Simulation summary

Crystal, Case, Method, Remark, Result
"OH-terminated SiO2(101) (α-cristobalite, single silanols, 4.9 OH nm⁻²)", "etch step (*CH2)SiF(CH3)2 + H2O(g) → *CH3 + SiF(CH3)2(OH)(g) (H2O breaking the last Si-C back bond), 1.63 nm² slab model", r2SCAN+rVV10, this method missed its lab check on barriers, activation barrier (from the adsorbed state) 2.16 eV; transition-state energy (relative to the separated reactants) 1.52 eV; reverse barrier (from the adsorbed products) 2.80 eV
otherwise clean Ge (001)-2×1 surface with −3.0% in-plane lattice strain, "reaction SiH2* → SiH* + H* (decomposition of an adsorbed fragment; the group's H moves to a surface Ge atom that is bonded to its site) bridging neighbouring atoms of two dimers in one row (Ge and Ge), lateral cell area of 2.41 nm²", rev-vdW-DF2//r2SCAN+rVV10, "r2SCAN+rVV10 missed its lab check on barriers; a state with two lone dangling bonds may have a lower, spin-polarized form", activation barrier 1.11 eV; reverse barrier 0.59 eV